compound	space group	system	theory	remark	result
CoC₄N₂H₄Cl₂	-	freestanding sheet	HSE06 hybrid DFT	doubtful	calculated widest band gap in the vicinity of the Fermi level 3.018 eV; calculated HOMO-LUMO gap 3.018 eV
SnGe2C	P-6m2	neutral Ge vacancy (next to 4 Ge), 32-atom cell, from the pure elements	r2SCAN meta-GGA	-	energy of formation 1.6 eV
Ag₅Se	P6̄2m, No. 189	(101̄0) face, t_film = 4.4 Å	rMS-RPBEl	doubtful: it includes the strain energy of another functional's geometry	E_surf 0.8 J/m²
yttrium hexaboride	Pm3̄m, No. 221	erbium on the yttrium site, 1 out of 4	GGA-PBEsol	-	ΔE_sub -0.3 eV
SiSn	Fmmm	-	r2SCAN+SOC	doubtful: it includes the strain energy of another functional's geometry	ΔEf 0.3 eV atom⁻¹
SrTa2Nb2O6	P4/mmm	neutral O vacancy (2-fold site), 33-atom cell, from the pure elements	GGA-PBEsol	-	energy of formation 5.4 eV
Al₂TiHf	P4/mmm, No. 123	sodium on the hafnium site, 1 out of 8	BEEF-vdW	doubtful: it includes the strain energy of another functional's geometry	ΔE_sub 2.1 eV
Nb₂PdSe₆	C2/m, No. 12	-	DFT-LDA	-	density of states within about 0.4 eV of the Fermi energy 0.234 states/eV per atom
PdScP	Pnma, No. 62	(001) face, t_film = 3.7 Å	HSE06 hybrid DFT	-	electron affinity χ 3.5 eV
orthorhombic perovskite zinc metagermanate	-	ruthenium on the germanium site, 1 out of 8	DD-RSH-CAM	-	calculated widest band gap in the vicinity of the Fermi level 3.979 eV; calculated HOMO-LUMO gap 3.979 eV; total spin moment ms of the cell 2 Bohr magnetons; highest spin moment of any atom 1.413 Bohr magnetons
Pd2Ge	P31m	Ti substituting for Pd (11-fold site), 1 in 18	r2SCAN meta-GGA	-	ΔE_sub 0.1 eV
GaIn₅P₂As₄	P3m1, No. 156	neutral arsenic antisite on the phosphorus site (next to 3 Ga and 1 In), 48-site supercell	r2SCAN meta-GGA	-	calculated HOMO-LUMO gap 0.137 eV
AlCuMg₂Se₄	I4̄2m, No. 121	iron on the magnesium site, 1 out of 8	GGA-PBEsol	-	calculated HOMO-LUMO gap 0.000 eV
GaBa	P6₃/mmc, No. 194	(112̄0) face, t_film = 8.4 Å	r2SCAN meta-GGA	-	calculated band gap Eg 0.0 eV
V₂InYO₈	I4̄m2, No. 119	(100) face, t_film = 3.5 Å	HISS	-	electron affinity χ 4.3 eV
Li4Ba2SrCaBi4	C2/m	-	PET-OMat-S (machine-learned potential)	-	bulk modulus B0 28 GPa
ZnAu₃Y₃Mg₂	Amm2, No. 38	(010) face, t_film = 13.0 Å	HSE06 hybrid DFT	-	calculated band gap Eg 0.0 eV
Ti₂HfSiO₈	Cmm2, No. 35	(010) face, t_film = 9.7 Å	DFT-LDA	-	calculated band gap Eg 1.2 eV
CsAgO	I4/mmm	-	MACE-MPA-0 (machine-learned potential)	-	bulk modulus B0 22 GPa
VTa2NbC4	I-4m2	neutral V-on-Ta antisite (site 1 of 2), 32-atom cell	HSE06 hybrid DFT	-	density of states within about 0.4 eV of the Fermi energy 0.320 states/eV per atom
Al₃Ga₂InSb₆	Pm, No. 6	neutral gallium antisite on the aluminum site (site 3 of 3), 48-atom supercell, elemental reference states	MACE-MPA-0+D3(BJ) (machine-learned potential)	-	energy of formation -0.1 eV
CuY₂O₄	Cmce, No. 64	(110) face, t_film = 7.4 Å	GGA-PBEsol	-	E_surf 1.6 J/m²
Zn₂HgS₂Se	P3m1, No. 156	(112̄0) face, t_film = 6.0 Å	SCAN+rVV10	-	valence band maximum below the vacuum level 6.0 eV
Zn₂Au₂Mg₃	Cmmm, No. 65	neutral gold antisite on the zinc site, 28-atom supercell, elemental reference states	MS1	doubtful: it includes the strain energy of another functional's geometry	energy of formation -1.0 eV
GeSi₂C₂Sn	P6₃mc, No. 186	-	r2SCAN+SOC	doubtful	density of states within about 0.4 eV of the Fermi energy 0.109 states/eV per atom
HfSeTe	P2₁/m, No. 11	freestanding sheet, 1-layer-thick film	DFT-LDA	-	calculated band gap Eg 0.0 eV
NiYP₂	I4̄m2, No. 119	tellurium on the phosphorus site, 1 out of 18	r2SCAN+SOC	doubtful: it includes the strain energy of another functional's geometry	ΔE_sub 1.2 eV
HgCa₂I₄	R3̄m, No. 166	-	DFT-LDA	-	reciprocal of the direction-averaged inverse hole effective mass 0.649 m_e; arithmetic mean of the Voigt and Reuss shear moduli 8.48 GPa; VRH Young's modulus 21.53 GPa; single-crystal elastic constant C11 32.33 GPa; single-crystal elastic constant C12 9.15 GPa
dichromium triselenide	P3̄1c, No. 163	titanium on the chromium site (site 2 of 3), 1 out of 16	GGA-PBEsol	-	density of states within about 0.4 eV of the Fermi energy 0.387 states/eV per atom; near-EF spin polarization 58.16 %; total spin moment ms of the cell 45.69 Bohr magnetons; highest spin moment of any atom 2.974 Bohr magnetons
In₂Ag₄Au₃	C2/m, No. 12	(001) face, t_film = 8.2 Å	DFT-LDA	doubtful	density of states within about 0.2 eV of the Fermi energy 0.329 states/eV per atom
BiSb₂Te₃	P3̄m1, No. 164	selenium on the tellurium site (next to 3 Sb), 1 out of 24	HSE06+D3(BJ)	-	ΔE_sub -0.1 eV
Ni₂Ca	P6₃/mmc, No. 194	neutral carbon at an interstitial site, 36-site supercell	HSE06 hybrid DFT	doubtful: the average over energy may be far from the value at the Fermi level itself, and can even change the other way	density of states within about 0.4 eV of the Fermi energy 0.404 states/eV per atom